Computed values

## CsSbF4 (space group C2), (100) surface, 3.8 Å film
r2SCAN meta-GGA results
ionization potential: 7.08 eV

## monoclinic HfSn₃O₈ (space group Cm, no. 8)
DD-r2SCANH results
calculated widest gap near the Fermi level: 5.630 eV
calculated gap between filled and empty levels: 5.630 eV

## hexagonal Ce₂In(112̄0) (space group P6₃/mmc, no. 194), film thickness 8.1 Å
DFT (PBEsol) results
density of states within about 0.2 eV of the Fermi level: 4.137 states/eV per atom
spin polarisation near the Fermi level: 60.59 %
largest spin moment on one atom: 0.986 μB

## tetragonal Ti₂MoMn₃(110) (space group P4/mmm, no. 123), film thickness 8.3 Å
r2SCAN meta-GGA results
remark: doubtful
net magnetic moment: 0.71 μB per atom

## trigonal InAl₅As₂Sb₄ (space group P3m1, no. 156), Sn_{Sb} defect (site 3 of 4), 1 of 12 replaced
HSE06 hybrid DFT results
remark: doubtful
calculated widest gap near the Fermi level: 0.537 eV

## Hf4S2Se5Te (space group P3m1), neutral Se-on-S antisite (site 2 of 2), 48-atom cell, from the pure elements
MACE-MPA-0 (machine-learned potential) results
remark: doubtful: it includes the strain energy of another functional's geometry
formation energy: 0.32 eV

## tetragonal FrMnSb (space group P4/nmm, no. 129), Frᵢ⁰ defect, 24-site supercell
r2SCAN meta-GGA results
net spin moment of the cell: 0.973 μB
largest spin moment on one atom: 4.414 μB

## orthorhombic LiCaSb(001) (space group Pnma, no. 62), film thickness 16.4 Å
DFT (PBEsol) results
share of 589 nm light that the free film absorbs: 13.77 %
share of 193 nm light that the free film absorbs: 16.10 %